Sr4CaCdPNBi2 in P4mm, tetragonal
functional: SevenNet-l3i5 (machine-learned potential)
maximum zone-centre vibrational frequency of the computational cell: 483.7 1/cm

Ba2Al3GaO8 in P3, trigonal
functional: SevenNet-0+D3(BJ) (machine-learned potential)
maximum zone-centre vibrational frequency of the computational cell: 942.9 1/cm

CaPb2SnTe3S in Pm, monoclinic
functional: MACE-MPA-0 (machine-learned potential)
maximum zone-centre vibrational frequency of the computational cell: 172.2 1/cm
alloy formation enthalpy from the P2/m parent compounds CaPb2SnTe4 and CaPb2SnS4: 25.22 meV atom⁻¹

SrCaCo4N4 in I422, tetragonal
functional: PBEsol
maximum zone-centre vibrational frequency of the computational cell: 989.5 1/cm

CaMg5AlIn in C2/c
functional: PET-MAD-S 1.6 (machine-learned potential)
maximum zone-centre vibrational frequency of the computational cell: 287.4 1/cm

La2Pd4ZnHg3 in C222
functional: MACE-MPA-0 (machine-learned potential)
maximum zone-centre vibrational frequency of the computational cell: 184.6 1/cm
alloy formation enthalpy from the I4/mmm parent compounds LaPd2Zn2 and LaPd2Hg2: 2.543 meV atom⁻¹

ZrGe5N8 in I-4, tetragonal
functional: PET-MAD-S 1.6 (machine-learned potential)
maximum zone-centre vibrational frequency of the computational cell: 869.9 1/cm

Au4Cu2ZrPbTe8 in Amm2, orthorhombic
functional: SevenNet-0 (machine-learned potential)
maximum zone-centre vibrational frequency of the computational cell: 173.8 1/cm
alloy formation enthalpy from the I-42m parent compounds Au2CuPbTe4 and Au2CuZrTe4: 3.084 meV atom⁻¹

Fe6Co6NiPt in Amm2, orthorhombic
functional: SevenNet-0 (machine-learned potential)
maximum zone-centre vibrational frequency of the computational cell: 255.2 1/cm

La2MnGaO6 in R-3, rhombohedral
functional: CHGNet 0.3.0 (machine-learned potential)
maximum zone-centre vibrational frequency of the computational cell: 714.9 1/cm

Pd5AuInSb in Amm2, orthorhombic
functional: MACE-MPA-0 (machine-learned potential)
maximum zone-centre vibrational frequency of the computational cell: 165.8 1/cm
alloy formation enthalpy from the P-6m2 parent compounds Pd6InSb and Au6InSb: -20.37 meV atom⁻¹

AgHg3BiO6 in R-3c
functional: PBEsol
maximum zone-centre vibrational frequency of the computational cell: 595.1 1/cm

TaW3Al12 in Immm, orthorhombic
functional: EAM (force field)
maximum zone-centre vibrational frequency of the computational cell: 299.8 1/cm
alloy formation enthalpy from the I4/mmm parent compounds TaAl3 and WAl3: 0.020 meV atom⁻¹

Sr2FePtSn6 in Amm2, orthorhombic
functional: SevenNet-0 (machine-learned potential)
maximum zone-centre vibrational frequency of the computational cell: 232.4 1/cm
alloy formation enthalpy from the I4mm parent compounds SrFeSn3 and SrPtSn3: 0.545 meV atom⁻¹

CaPb3Ge2O8 in C2, monoclinic
functional: r²SCAN
maximum zone-centre vibrational frequency of the computational cell: 769.5 1/cm

SnZn2HgS4 in P-42m, tetragonal
functional: HSE06
maximum zone-centre vibrational frequency of the computational cell: 287.1 1/cm

Fr4Zn2Cd2SbAs3 in Imm2, orthorhombic
functional: r²SCAN
maximum zone-centre vibrational frequency of the computational cell: 230.6 1/cm
alloy formation enthalpy from the P-6m2 parent compounds Fr2ZnCdAs2 and Fr2ZnCdSb2: 24.16 meV atom⁻¹

Rb2SnBr2Cl4 in I4/mmm, tetragonal
functional: PET-OMat-S+D3(BJ) (machine-learned potential)
maximum zone-centre vibrational frequency of the computational cell: 285.6 1/cm
alloy formation enthalpy from the Fm-3m parent compounds Rb2SnBr6 and Rb2SnCl6: 3.299 meV atom⁻¹

TiCu5Ag3 in Imm2, orthorhombic
functional: EAM (force field)
maximum zone-centre vibrational frequency of the computational cell: 245.4 1/cm

SrZnO2 in Cmcm, orthorhombic
functional: PBEsol
maximum zone-centre vibrational frequency of the computational cell: 638.8 1/cm

ordered CdTe0.5Se0.5 in P-4m2, tetragonal
functional: BLYP
maximum zone-centre vibrational frequency of the computational cell: 159.1 1/cm
alloy formation enthalpy from the F-43m parent compounds CdSe and CdTe: 14.65 meV atom⁻¹

K2PdTe2 in Cmc2_1, orthorhombic
functional: MACE-MPA-0 (machine-learned potential)
maximum zone-centre vibrational frequency of the computational cell: 181.5 1/cm

CuAgAu2In2Al2Te8 in C2
functional: PBEsol
maximum zone-centre vibrational frequency of the computational cell: 313.0 1/cm
alloy formation enthalpy from the I-4 parent compounds CuAuInAlTe4 and AgAuInAlTe4: 2.458 meV atom⁻¹

Pd2PtF9 in P321, trigonal
functional: PET-MAD-S 1.6 (machine-learned potential)
maximum zone-centre vibrational frequency of the computational cell: 529.5 1/cm